{"formula": "ordered In₀.₄Ga₀.₄Al₀.₂As", "sg": "R3m, No. 160", "case": "(112̄0) slab, 4.2 Å thick", "xc": "PBE", "ionization energy [eV]": 5.28}
{"formula": "ScSb", "case": "slab cut parallel to the (001) plane, ~12 Å thick", "xc": "PBEsol", "DOS within ~0.2 eV of EF [states/eV per atom]": 0.174}
{"formula": "ordered Zr₀.₅Ti₀.₅Si₂", "sg": "Pmmn, No. 59", "case": "(010) slab, 7.2 Å thick", "xc": "r2SCAN", "remark": "doubtful: it includes the strain energy of another functional's geometry", "surface energy σ [J/m^2]": 1.58}
{"formula": "Ru2GeSi", "sg": "P21", "case": "(001) surface, 14.3 Å film", "xc": "PBEsol", "surface energy σ [J/m^2]": 2.46}
{"formula": "FeCl3", "case": "Zr substituting for Fe in a sheet, 1 in 8", "xc": "HSE06", "ionization energy [eV]": 6.57}
{"formula": "shandite-type Ni₃Sn₂S₂", "sg": "R3̄m, No. 166", "case": "As_{Sn} defect (8-fold site), 25% As-doped", "xc": "PBEsol", "unit-cell parameter a [Å]": 5.402, "cell parameter along the c axis [Å]": 12.86, "average of the 8 shortest interatomic distances from the doping site [Å]": 2.719, "relative change in volume per atom [%]": -2.051}
{"formula": "Nb₁₆As₁₁P₄Se", "sg": "C2, No. 5", "xc": "PBE", "theoretical HOMO-LUMO energy gap ΔEHL [eV]": 0.000}
{"formula": "Al2Ga2As3Sb", "sg": "Pmm2", "xc": "r2SCAN", "mean Ga–neighbor distance (4 nearest neighbors) [Å]": 2.513}
{"formula": "ordered Sn₀.₅Ge₀.₅O₂", "sg": "Cmmm, No. 65", "case": "(010) slab, 6.6 Å thick", "xc": "PET-OMat-S+D3(BJ) (machine-learned potential)", "surface energy σ [J/m^2]": 1.14}
{"formula": "cotunnite-type CaF₂", "case": "(001) slab, 7.0 Å thick", "experiment": "CaF2 (Fm-3m): ionisation energy = 11.96 eV (printed as work function, Fermi energy plus half the gap)", "xc": "PBE", "ionization energy [eV]": 8.05}
{"formula": "ordered In₀.₅Ga₀.₅Se", "case": "Cd_{In} defect in a sheet, 11.1% Cd-doped", "xc": "PBEsol", "remark": "doubtful", "workfunction [eV]": 5.79}
{"formula": "NiAl₂", "sg": "P2₁/m, No. 11", "xc": "PBE", "average volume per atom [Å^3/atom]": 13.7}
{"formula": "hcp Ni", "experiment": "a = 2.5, c = 4.09 Å (α, hcp); Ni (cubic close-packed, Fm-3m): density = 8.902 g/cm³ (298 K)", "xc": "PBEsol", "unit-cell parameter a [Å]": 2.447, "cell parameter along the c axis [Å]": 4.014, "calculated density [g/cc]": 9.367, "average nearest-neighbor distance [Å]": 2.447, "minimum interatomic distance [Å]": 2.447}
{"formula": "Ti2CN", "sg": "Cmmm", "xc": "PBEsol", "DOS within ~0.4 eV of EF [states/eV per atom]": 0.311}
{"formula": "Si4C3Ge", "sg": "Cm", "xc": "r2SCAN", "DOS within ~0.2 eV of EF [states/eV per atom]": 0.120}
{"formula": "In₆Sn", "sg": "C2/m, No. 12", "case": "(110) slab, 9.7 Å thick", "xc": "PBEsol", "theoretical band gap Eg [eV]": 0.00}